Within r2SCAN+rVV10, layered hexagonal ZnO doped with 33.3 cat% Be, held flat (stress-free, one quasi-random Zn32Be16O48 cell) is found to have an average Bader charge per Zn atom of 1.31 e, an average Bader charge per Be atom of 1.76 e and an average Bader charge per O atom of -1.46 e. Within r2SCAN+rVV10, magnesium-doped wurtzite ZnO (16.7% of cation sites) ((0001) film at -2% biaxial strain, one quasi-random Zn40Mg8O48 cell) is found to have an average Bader charge per Zn atom of 1.28 e, an average Bader charge per Mg atom of 1.73 e and an average Bader charge per O atom of -1.36 e. calcium-doped wurtzite ZnO (8.33% of cation sites) ((0001) film at -2% biaxial strain, one quasi-random Zn44Ca4O48 cell) was studied in r2SCAN+rVV10, where its average Bader charge per Zn atom equals 1.28 e, its average Bader charge per Ca atom equals 1.53 e and its average Bader charge per O atom equals -1.30 e. zinc blende ZnO with Sc on 4.17% of the cation sites and compensating vacancies on 2.08% of the cation sites (stress-free, one quasi-random Zn45Sc2O48 cell) was studied in r2SCAN+rVV10, where its average Bader charge per Zn atom equals 1.28 e, its average Bader charge per Sc atom equals 2.01 e and its average Bader charge per O atom equals -1.28 e. Within r2SCAN+rVV10, layered hexagonal (held flat) ZnO with Sr on 16.7% of the cation sites (stress-free, one quasi-random Zn40Sr8O48 cell) is found to have an average Bader charge per Zn atom of 1.28 e, an average Bader charge per Sr atom of 1.54 e and an average Bader charge per O atom of -1.33 e. ZnO in the NaCl (B1) structure containing 4.17% lithium and 4.17% gallium on the metal sites (stress-free, one quasi-random Zn44Li2Ga2O48 cell) was studied in r2SCAN+rVV10, where its average Bader charge per Zn atom equals 1.34 e, its average Bader charge per Ga atom equals 1.97 e, its average Bader charge per Li atom equals 0.90 e and its average Bader charge per O atom equals -1.34 e. Within r2SCAN meta-GGA, the disordered A1 (fcc) phase of Cu$_{0.75}$Zn$_{0.25}$ is found to have an average net Bader charge of Zn of 0.18 e and an average net Bader charge of Cu of -0.06 e. wurtzite ZnO with Mg on 33.3% of the cation sites ((0001) film at +1% biaxial strain, one quasi-random Zn32Mg16O48 cell) was studied in r2SCAN+rVV10, where its average Bader charge per Zn atom equals 1.28 e, its average Bader charge per Mg atom equals 1.74 e and its average Bader charge per O atom equals -1.43 e.